DFT results

Task: estimate the PET-MAD-S 1.6 (machine-learned potential) result for GaIn2N4Y (No. 156).
Answer: formation energy from the elements -0.6 eV/atom

Task: estimate the PBE result for corundum-type Mn2O3 (R-3c) (remark: not the ground state; doubtful: it includes the strain energy of another functional's geometry).
Answer: formation energy from the elements -1.7 eV/atom
In experiments on Mn2O3 (phase not stated), the formation enthalpy is -971 kJ/mol (298 K).